Computed values

According to r²SCAN, hexagonal Th2OsAl3 (space group P63/mmc, hexagonal) has a bulk modulus of 116 GPa.

According to r²SCAN, rhombohedral YRu(BO3)2 (space group R-3, rhombohedral) has a bulk modulus of 179 GPa.

At the r2SCAN+U level, monoclinic BeMn2F6 (space group C2/c, monoclinic) shows a bulk modulus of 90 GPa.

At the r2SCAN+rVV10 level, triclinic K3Mn5Al2TiO16 (space group P1, triclinic) shows a bulk modulus of 77 GPa.

According to GGA-PBEsol, Ti7Mn8Ga (space group Pm-3m) has a bulk modulus of 179 GPa.

According to r²SCAN, tetragonal ZnCo4S5 (space group I-4m2, tetragonal) has a bulk modulus of 72 GPa.

At the r2SCAN+rVV10 level, triclinic Sc3Zr5Si3P5S32Cl2 (space group P1, triclinic) shows a bulk modulus of 19 GPa.

According to r²SCAN, tetragonal MnFe2PtB2 (space group I41md, tetragonal) has a bulk modulus of 207 GPa.